First-principles data

## barium aluminum silicide Ba2AlSi (No. 38)
r²SCAN results
formation energy per atom: -0.39 eV atom⁻¹

## C15H11N3O3 (No. 9)
r2SCAN+rVV10 results
formation energy per atom: -0.04 eV atom⁻¹

## intermetallic Li2BaIn2Sn2 (No. 166)
r²SCAN results
formation energy per atom: -0.54 eV atom⁻¹

## TiMnNi2Pt2Al2 (P-4m2)
r²SCAN results
formation energy per atom: -0.76 eV atom⁻¹